{"formula": "reconstructed OH-terminated amorphous Al2O3 surface after OH-to-F exchange at 5.4 nm⁻²", "case": "recoil ejection of AlF from the surface, kick along the outward normal to the group AlF as a whole with ligands that it shared with its neighbours, which has 3 Al-O and 1 F-Al bonds to the surface and whose Al lies 2.24 Å below the highest atom, 1.11 nm² cell at 0 K, one trajectory after a recoil of 21.57 eV, the departing fragment being the kicked atoms with any ligands that hung on them, less any that have broken away", "xc": "r2SCAN molecular dynamics", "remark": "a learned potential made the glass", "restoring force acting on the outgoing fragment, t = 5.72 fs [eV/Å]": 3.94, "restoring force acting on the outgoing fragment, t = 11.66 fs [eV/Å]": 4.06, "restoring force acting on the outgoing fragment, t = 16.81 fs [eV/Å]": 5.12, "restoring force acting on the outgoing fragment, t = 24.27 fs [eV/Å]": 6.22, "restoring force acting on the outgoing fragment, t = 30.82 fs [eV/Å]": 6.78, "restoring force acting on the outgoing fragment, t = 39.83 fs [eV/Å]": 7.22}